Calculated properties

Compound; System; Method; Remark; Result
bare (111) face of Pt; one impact of a neutral 14.3 eV Xe atom, 45° off-normal incidence, aimed along a line 0.89 Å from one top-layer Pt atom and 1.11 Å from another, substrate temperature 0 K, depths relative to the highest substrate atom, negative above it; r²SCAN molecular dynamics; one trajectory, not a mean; "distance from the projectile to the nearest atom at 1.3 fs 4.42 Å; distance from the projectile to the nearest atom at 16.5 fs 3.92 Å; distance from the projectile to the nearest atom at 30.6 fs 3.51 Å; distance from the projectile to the nearest atom at 44.8 fs 3.18 Å; distance from the projectile to the nearest atom at 59 fs 2.76 Å; distance from the projectile to the nearest atom at 73.7 fs 2.18 Å"
bare (100) face of W; one impact of a neutral 25 eV He atom, normal impact, aim point at in-plane distances of 1.46 and 1.59 Å from two outermost-layer W atoms, sample at 0 K, depths referenced to the topmost host atom, negative outward; r²SCAN molecular dynamics; one trajectory, not a mean; "distance from the projectile to the nearest atom at 0.4 fs 3.49 Å; distance from the projectile to the nearest atom at 2.3 fs 2.91 Å; distance from the projectile to the nearest atom at 4.1 fs 2.37 Å; distance from the projectile to the nearest atom at 6.1 fs 1.91 Å; distance from the projectile to the nearest atom at 8 fs 1.57 Å; distance from the projectile to the nearest atom at 10.2 fs 1.50 Å"
clean Si(100) surface with the p(2×2) buckled-dimer reconstruction; one impact of a neutral 12 eV He atom, incidence ⊥ surface, top-layer Si 1.79 Å off the incident axis, another Si 0.84 Å off it at depth 1.4 Å, slab T = 0 K, depth from the top host atom (+ below, − above); r²SCAN molecular dynamics; one trajectory, not a mean; "distance from the projectile to the nearest atom at 0.5 fs 3.01 Å; distance from the projectile to the nearest atom at 3.3 fs 2.52 Å; distance from the projectile to the nearest atom at 6 fs 2.13 Å; distance from the projectile to the nearest atom at 8.9 fs 1.92 Å; distance from the projectile to the nearest atom at 11.9 fs 1.57 Å; distance from the projectile to the nearest atom at 15.2 fs 1.32 Å"